| crystal | case | method | remark | log10 of the uptake rate on Ru(0001) over that on SiOCH (250 °C) | log10 of the uptake rate on Ru(0001) over that on SiOCH (350 °C) |
|---|---|---|---|---|---|
| bare Ru(0001) versus methylated amorphous SiO2 (a model of SiOCH), with 2.8 Si-CH3 and 1.4 OH per nm² | initial uptake of (2,4-dimethylpentadienyl)(ethylcyclopentadienyl)ruthenium after the inhibitor butanal (100 Pa; a full layer wherever it stays), precursor at 10 Pa | transition-state theory on rev-vdW-DF2//r2SCAN+rVV10 (no better than guessing on published processes) | this method missed its lab check on sticking probabilities; first steps on ideal surfaces, not a film's selectivity; one patch of a glass that a learned potential made; the slab may have a lower form; this approach missed its lab check on selectivity; uptake on Ru(0001) may be too high; uptake on SiOCH may be too low | -0.9 | -0.9 |